We ran GGA-PBEsol on Pt(111) with a quarter monolayer of I (remark: the added element's arrangement is assumed) and found that its work function Φ is 4.40 eV. When a defect pair of Ga-site Be and a N-site vacancy in wurtzite GaN (P63mc) (minimum-energy configuration at every charge state) is calculated with HSE (remark: not checked against measurements), the variation in defect formation energy with Fermi level at the top of the valence band, charge state +2, isotropic volume change of -1.5% is 53 meV, the variation in defect formation energy with Fermi level at the top of the valence band, charge state +2, isotropic volume change of +1.5% is -62 meV, the E_form(ε_biax = -2%) − E_form(ε_biax = 0), (001) plane, q = +2, E_F = E_V is 251 meV, the E_form(ε_biax = +2%) − E_form(ε_biax = 0), (001) plane, q = +2, E_F = E_V is -76 meV, the strain-induced shift in formation energy for the lowest-energy defect orientation, uniaxial stress along [100], -1% strain, q = +2, E_F = E_VBM is 94 meV and the strain-induced shift in formation energy for the lowest-energy defect orientation, uniaxial stress along [100], +1% strain, q = +2, E_F = E_VBM is 2 meV. When O-site Se in alpha-Al2O3 (R-3c) (charge +1, spin 1/2, about C2 symmetry, nucleus: O with 4 Al at 1.83 to 1.98 Å, 2.92 Å from the atom with the most spin, mean of 2 alike) is calculated with PBEsol on HSE06 geometries (remark: this charge is never the stable one), the ¹⁷O hyperfine coupling (A_xx + A_yy + A_zz)/3 is -2.51 MHz, the anisotropic part b of the ¹⁷O hyperfine interaction (A∥ = a_iso + 2b) is -2.32 MHz, the nuclear quadrupole coupling constant of ¹⁷O is -2.40 MHz and the integrated spin magnetization in the atom's Voronoi volume is 0.014 electrons. We ran HSE06 on r2SCAN geometries on an In atom (bonded to 6 O; 3.69 Å from the defect) at an O vacancy (charge +2; the missing O was bonded to 1 In and 2 Ga; nearest metals Ga at 1.9 Å, In at 2.0 Å, Ga at 2.2 Å, In at 2.9 Å and Ga at 3.6 Å) in amorphous oxide with a metal composition of In:Ga:Zn = 2:3:1 (remark: such values missed their lab check, which had only other elements; a learned potential made the glass; includes a lasting rearrangement of the glass; the sign means little, as η is near 1) and found that its ¹¹⁵In C_Q is 99 MHz. We ran ωB97M-V/SMD//B3LYP-D4 on the aqueous oxidation of the Si-Si bond of Si(OH)3-Si(SiH3)(GeH3)2 (a cluster model of SiGe) by peracetic acid (3 further explicit waters, etchant at 1 mol/L, multistep oxidation) (remark: this method missed its lab check) and found that its ΔE_el(separated reactants → product complex) is -582.9 kJ/mol. When a defect pair of an O-site vacancy and the H interstitial in sinoite (Si2N2O) (charge +1, atom: Si with 3 N at 1.69 Å and 1 H at 1.70 Å, 1.7 Å from the defect) is calculated with PBEsol ΔSCF on r2SCAN geometries (remark: such values missed their lab check; the H fills the vacancy; the frozen core may make Si's shifts 10 to 20% too large), the Si 2p binding energy shift with respect to the pristine bulk is 0.79 eV. We ran ωB97M-V/SMD//B3LYP-D4 on the first transition state in the aqueous cleavage of the Si-Si bond of Si(OH)3-SiH2SiH3 (a cluster model of silicon) by F⁻ (3 further explicit waters, etchant at 1 mol/L, associative path; at this point: Si-F forms) and found that its WBI(Si–Si_leaving) is 0.86, its IAO charge on the central Si atom is 1.56 e, its IAO partial charge of the leaving silicon atom is 0.10 e and its Wiberg index for the partially formed Si-F bond is 0.21. We ran r2SCAN ΔSCF on r2SCAN+rVV10 geometries on a C atom (in a molecule with no bond to the surface; bonded to 3 C) of intact adsorbed benzaldehyde on (0001) surface of ruthenium with every fcc hollow occupied by one hydrogen atom (adsorbed at a surface density of 0.99 × 10¹⁴ per cm²) (remark: its lab check passed, but had no case like this; a charge-transfer final state, so the main line may lie higher) and found that its C 1s core-level binding energy (CLBE, Fermi-level reference, aligned to one measured peak) is 284.28 eV.